Calculated properties

Rh in place of one Si atom 3.0 Å below the Co/Si-terminated CoSi(100) surface | RPBE on rescaled rev-vdW-DF2 geometries (remark: the same calculation in rev-vdW-DF2 missed its lab check on pure metals) | ΔE_seg (this site minus the equivalent site at 4.4 Å depth): -0.07 eV